Simulation summary

YZnPO (R-3m) by MACE-MPA-0 (machine-learned potential) => E<sub>form</sub> -1.9 eV/atom
NiSb<sub>2</sub>(010) slab (Pnnm, No. 58), t<sub>film</sub> = 6.4 Å by r²SCAN => E<sub>vac</sub> − E<sub>F</sub> 4.5 eV